Computed values

Pd4GeSi3 [R3], same cell size and shape as Co4GeSi3 | DFT-PBE | density of electronic states g(E) within roughly 0.2 eV on either side of the Fermi level: 0.256 states/eV per atom
GaIn2Sb3 [P3m1] | DFT-PBEsol (remark: doubtful) | density of electronic states g(E) within roughly 0.2 eV on either side of the Fermi level: 0.030 states/eV per atom
diniobium carbide [P-3m1], +1% biaxial strain in (0001), no Poisson relaxation | DFT-PBEsol | density of electronic states g(E) within roughly 0.2 eV on either side of the Fermi level: 0.496 states/eV per atom | E_strain: 4.800 meV per atom | mean in-plane stress (negative in compression): 5.469 GPa
AuSbF2Br2 [P4mm] | PBE+D3(BJ) | density of electronic states g(E) within roughly 0.2 eV on either side of the Fermi level: 0.143 states/eV per atom